## MgLa$_{2}$CN [#65], 1 + 1 superlattice
DFT-r2SCAN results
mean density of states in a window of roughly ±0.4 eV centred on E$_{F}$: 0.440 states/eV per atom

## FeCoPd$_{3}$ [#160]
TM results
remark: doubtful: it includes the strain energy of another functional's geometry
formation enthalpy: 0.03 eV per atom